Calculations on Y₂TiHf₃Ir₆ (space group Immm, #71) with r²SCAN yield a formation energy of -0.88 eV/atom. Calculations on MgAl₂GeO₆ (space group R3, #146) with PBEsol yield a formation energy of -2.69 eV/atom. With WC, we obtain for CuZnHgBTe₄ (space group I-4, #82) (remark: doubtful: it includes the strain energy of another functional's geometry) a formation energy of -0.05 eV/atom. With PET-MAD-S 1.6 (machine-learned potential), we obtain for B₇As₃Sb₄ (space group R3, #146) a formation energy of 0.16 eV/atom. With WC, we obtain for MnFePtNi (space group P4mm) (remark: not the ground state; doubtful: it includes the strain energy of another functional's geometry) a formation energy of -0.04 eV/atom. Calculations on TaRu₄Au (space group F-43m, #216) with RPA@PBEsol (remark: doubtful: it includes the strain energy of another functional's geometry) yield a formation energy of 0.24 eV/atom. Calculations on ScMn₂Ga₅ (space group I4/mmm, #139) (spins ferromagnetic) with rev-vdW-DF2 (remark: doubtful: it includes the strain energy of another functional's geometry) yield a formation energy of -0.31 eV/atom. With AM05, we obtain for Hf₃SnO₈ (space group R-3m, #166) (remark: doubtful: it includes the strain energy of another functional's geometry) a formation energy of -3.00 eV/atom. Calculations on ScBi₃Sb₂S₉ (space group P3m1, #156) with vdW-DF-C09 (remark: doubtful: it includes the strain energy of another functional's geometry) yield a formation energy of -0.82 eV/atom. With PET-OMat-S (machine-learned potential), we obtain for FePd₅ (space group Cmmm, #65) a formation energy of -0.10 eV/atom. With PBEsol+D3(BJ), we obtain for Ca₂Cu (space group Pnma, #62) (remark: doubtful: it includes the strain energy of another functional's geometry) a formation energy of 0.03 eV/atom. With LAK, we obtain for Ni₄Al (space group I4/m, #87) (remark: doubtful: it includes the strain energy of another functional's geometry) a formation energy of -0.18 eV/atom. With LDA, we obtain for GaS₂ (space group P-1, #2) (remark: doubtful: it includes the strain energy of another functional's geometry) a formation energy of -0.53 eV/atom. With r²SCAN, we obtain for Pb₂Al₂O₅ (space group Immm, #71) a formation energy of -1.97 eV/atom. With r²SCAN+rVV10, we obtain for Zr₂PtS₆ (space group P-3m1, #164) a formation energy of -1.41 eV/atom. Calculations on Mg₂TiNbIr₂Zn₂ (space group P-4m2, #115) with SevenNet-0 (machine-learned potential) yield a formation energy of -0.39 eV/atom. With PET-OMAD-S (machine-learned potential), we obtain for Sn₂Ge₂SeTe₃ (space group I4/mmm, #139) a formation energy of -0.20 eV/atom. With PBEsol, we obtain for Hf₃Ta₂Co₂ (space group C2/m, #12) a formation energy of -0.16 eV/atom. With PBEsol, we obtain for Mn₂CoPtNi₂ (space group P4mm, #99) a formation energy of 0.03 eV/atom. Calculations on Ti₈Ru₃Cu₅ (space group P4mm, #99) with OFR2 (remark: doubtful: it includes the strain energy of another functional's geometry) yield a formation energy of -0.17 eV/atom. With r²SCAN, we obtain for TiVPd4 (space group C2/m) a formation energy of -0.45 eV/atom. Calculations on Cd₆SnSiNF (space group F-43m, #216) with HSE06 yield a formation energy of 0.21 eV/atom. Calculations on Ba₄Bi₂Se (space group I4/mmm, #139) with rSCAN (remark: doubtful: it includes the strain energy of another functional's geometry) yield a formation energy of -1.32 eV/atom. Calculations on Y₃CuAg₂Mg₃ (space group P-62m, #189) with PBEsol yield a formation energy of -0.26 eV/atom. Calculations on In₂WBr₆ (space group Fm-3m, #225) with MACE-MPA-0 (machine-learned potential) yield a formation energy of -0.73 eV/atom. Calculations on SmAg₂Ge₂ (space group I4/mmm, #139) with PET-OMat-S (machine-learned potential) yield a formation energy of -0.42 eV/atom. With vdW-DF2, we obtain for Hf2TiIrO8 (space group C2/m) (remark: doubtful: it includes the strain energy of another functional's geometry) a formation energy of -2.97 eV/atom. With rVV10, we obtain for PtWSe₄ (space group C2/m, #12) a formation energy of -0.15 eV/atom. With GAM, we obtain for Si₇GeSn₆ (space group Imm2, #44) a formation energy of 0.19 eV/atom. With PBEsol, we obtain for Zr₅Sb₄ (space group P6₃/mcm, #193) a formation energy of -0.77 eV/atom. Calculations on Pb3Hg3SeTe5 (space group Cm) with LDA (remark: doubtful: it includes the strain energy of another functional's geometry) yield a formation energy of -0.16 eV/atom. Calculations on W₃Ta₂TiAl₂ (space group Pm, #6) with LDA (remark: doubtful: it includes the strain energy of another functional's geometry) yield a formation energy of -0.12 eV/atom.